Simulation summary

BaI₆SrTl₂ [R3] was studied in r2SCAN (remark: doubtful), where its mean electron mass equals 1.07 m_e.
IrNbO₆Pb₂ [Fm3̄m] (keeping the Ba₂NbIrO₆ lattice) was studied in r2SCAN, where its mean electron mass equals 0.29 m_e.
O₁₂Sn₃SrTi₄ [Amm2] (-1.5% axial strain along [010] at fixed cross-section) was studied in PBEsol (remark: doubtful), where its mean electron mass equals 1.12 m_e.
Cd₂Mg₃S₈Zn₃ [Cm] (at 12 GPa) was studied in r2SCAN, where its mean electron mass equals 0.25 m_e.
Within HSE06, aluminum telluride [Imm2] (remark: doubtful) is found to have a mean electron mass of 0.38 m_e.
Within HSE06+D3, Cl₄Sb₄Se₃Te [P3m1] ((0001) in-plane biaxial strain of -2.4%, no out-of-plane cell relaxation) is found to have a mean electron mass of 0.23 m_e.
Within mBEEF, Ge₂I₆Sr [C2/m] (-1% (001) biaxial strain) is found to have a mean electron mass of 0.52 m_e.
BrClGa₂Te₂ [Cm] (keeping the Al₂Te₂ClBr lattice) was studied in r²SCAN+D3(BJ), where its mean electron mass equals 0.33 m_e.